## SiI$_{2}$CH$_{3}$(ads) → SiICH$_{3}$(ads) + I(ads) on Ti$_{5}$Si$_{3}$(0001) with mixed Si/Ti termination
rev-vdW-DF2 results
remark: not checked against measurements; the program warned about an electronic state
reaction energy (each species adsorbed separately): -1.24 eV

## Me-amd loss from adsorbed Al(Me-amd)I2 on Al-terminated Ni$_{2}$Al$_{3}$(10$\bar{1}$1), giving adsorbed AlI$_{2}$ and adsorbed Me-amd, Me-amd: N,N'-dimethylacetamidinate
r2SCAN+rVV10//rev-vdW-DF2 results
remark: this method puts whole depositions too far uphill; an adsorbate has partly split
reaction energy (each species adsorbed separately): -0.03 eV

## H-terminated Ge(001)-(2×1) except at the reaction site, reaction I* + H* → HI(g) (recombinative desorption) at neighbouring atoms of two dimers in one row (Ge-I and Ge-H), 2.56 nm² supercell
HSE06-D3(BJ)//r2SCAN+rVV10 results
remark: not checked against measurements
reaction energy (to the separated products): 2.78 eV

## Al$_{3}$O$_{3}$N with an amorphous structure, reaction Al-N + H2 → Al-H + H-N of one molecule with one Al-N bond, reactive Al–N bond of 1.93 Å, one chosen for a low product, attacked Al bound to 2 O and 2 N, leaving N bound to 4 Al, angles 100°, 107° and 107° to the bond
rev-vdW-DF2 on r2SCAN+rVV10 geometries results
remark: the same calculation in r2SCAN+rVV10 missed its lab check on reaction energies; a learned potential made the glass; other bonds change too; the search is unsure in glasses with a metal
reaction energy (from the free gas and the empty glass, negative if favourable): 0.26 eV

## bare Ir(111), reaction MoCl4* → MoCl3* + Cl* (further dissociation; following MoCl5 → MoCl4* + Cl*; the grafted Mo is bonded to four Ir of the surface), 1.02 nm² cell
RPBE//r2SCAN+rVV10 results
remark: not checked against measurements
reaction energy: 0.08 eV

## the reaction BHN(C(CH3)(NCH3))(CH3)* → Me-amd* + BH* on Ru(10-11), Me-amd: N,N'-dimethylacetamidinate
RPBE//rev-vdW-DF2 results
remark: not checked against measurements
reaction energy (each species adsorbed separately): -0.12 eV

## AlCl2–F bond-breaking step AlCl2F* → AlCl2* + F* on Al-terminated D023-ZrAl3(110)
rev-vdW-DF2 results
remark: this method puts whole depositions too far uphill
reaction energy (each species adsorbed separately): 0.26 eV

## hydrogen-covered germanium (001) 2×1 surface, reaction SiH3(g) + H* → SiH4(g) (abstraction by a radical) at a surface Sn atom next to Ge, 2.56 nm² supercell
r2SCAN+rVV10 results
remark: not checked against measurements
reaction energy (from the separated reactants to the separated products): -1.16 eV
reaction energy (from the separated reactants to the adsorbed products, before desorption): -1.37 eV
desorption energy of the gaseous product: 0.22 eV